Zinc replacing tin complexed with tantalum replacing tin in rutile tin dioxide [P42/mnm, no. 136] (charge 0, spin 1/2, about Cs symmetry, nucleus: Zn with 5 O at 2.01 to 2.27 Å, part of the defect, 2.27 Å from the atom with the most spin) was studied in DFT-HSE06 (remark: the isotropic part lacks core polarization), where its a_iso(⁶⁷Zn) equals -5.05 MHz and its ⁶⁷Zn dipolar hyperfine coupling T (A∥ = a_iso + 2T) equals -0.18 MHz.
Within DFT-HSE06, C on Si's site next to O on C's site in 4H-SiC [P63mc] (4H polytype, charge +1, spin 1/2, on the hexagonal site of C and the quasi-cubic site of Si, about Cs symmetry, nucleus: O with 3 Si at 1.83 Å, part of the defect, 2.79 Å from the atom with the most spin) is found to have an isotropic hyperfine parameter a for ¹⁷O of -32.4 MHz, a ¹⁷O anisotropic hfi parameter (A∥ − a)/2 of -1.39 MHz, a ¹⁷O nuclear quadrupole coupling e²Qq/h of 6.71 MHz, an asymmetry of the EFG tensor of 0.05, a Voronoi spin population of the atom of 0.018 electrons and a s-orbital spin population in the atom's PAW sphere of 0.003 electrons.
Within optB86b-vdW, a 5-layer stack of InSe in AbbA BccB CaaC AbbA BccB stacking (sites lettered from the bottom, anions in capitals) (remark: not checked against measurements; sensitive to the choice of valence shells) is found to have an interlayer E_bind (per interface) of 18.84 meV Å⁻².
An O atom (bonded to 2 In and 2 Ga; 2.92 Å from the defect) at an O vacancy holding one H (charge +1; as H on metal; the missing O was bonded to 1 In, 1 Ga and 1 Zn; nearest metals Zn at 2.0 Å, Ga at 2.0 Å, In at 2.9 Å, Ga at 3.1 Å and Ga at 3.2 Å) in amorphous In-Ga-Zn oxide (In:Ga:Zn = 1:2:1) was studied in HSE06 on r2SCAN geometries (remark: such values missed their lab check; a learned potential made the glass), where its ¹⁷O C_Q equals 2.84 MHz.